First-principles data

Calculations on Pt3CoSi4 [P21/m] with DFT (LDA) yield a D(E) averaged from about 0.4 eV below to about 0.4 eV above E_F of 0.249 states/eV per atom.
With DFT (LDA), we obtain for B2 ZnAu [No. 221] (at a pressure of 5 GPa) a D(E) averaged from about 0.2 eV below to about 0.2 eV above E_F of 0.224 states/eV per atom and an average electron speed at the Fermi level of 15.44 10⁵ m/s.
Calculations on Co3Ru3Sc2C2 [No. 115] with PET-OMat-S (machine-learned potential) yield a bulk elastic modulus of 210 GPa.
Calculations on a 2D sheet of zirconium chloronitride (uniaxially strained in-plane by -0.75%, normal to a shortest lattice vector) with DFT (r2SCAN) yield an elastic strain energy of 0.507 meV atom⁻¹ and an in-plane uniaxial stress (+ tensile, − compressive) of -0.968 N/m.
Calculations on Ti2ZrBa3O9 [No. 123] ((001) in-plane biaxial strain of +1%, no out-of-plane cell relaxation) with DFT (PBEsol) yield an elastic strain energy of 2.990 meV atom⁻¹ and an avg. in-plane stress (+ = tension) of 3.904 GPa.
Calculations on BiPbPd [No. 107] (under biaxial strain of +1.5% in the (001) plane) with PBE+D3(BJ) yield a V/N of 24.4 Å^3/atom.
Calculations on Ca3Na2Te4 [No. 215] with DFT (LDA) yield an electron effective mass m* of 0.30 m_e.
With PBE+D3(BJ), we obtain for SnVS4 [No. 164] (ε_[1-100] = -0.5%, uniaxial) an average lateral strain of 0.151 %.